amorphous HfO2, reaction Hf-O + H2S → Hf-SH + H-O of one molecule with one Hf-O bond, at one 2.01 Å bond picked as typical, with the attacked Hf bonded to 5 O, and the leaving O to 3 Hf at angles of 104° and 137° to the bond by r²SCAN+rVV10 (remark: this method missed its lab check on reaction energies; a learned potential made the glass; other bonds change too; the search is unsure in glasses with a metal; the attacked bond doesn't fully break) => reaction energy (from the free gas and the empty glass, negative if favourable) 2.39 eV
α-cristobalite SiO2(101) with 4.9 Si-CH3 per nm², etch step (*O)3Si(CH3) + HF(g) → (*O)2SiF(CH3) + *OH (HF breaking the Si-O back bond), 1.63 nm² cell by r²SCAN+rVV10 (remark: charges from the smooth valence density) => total Bader charge of the atoms that came from the gas (with the products adsorbed) -0.17 e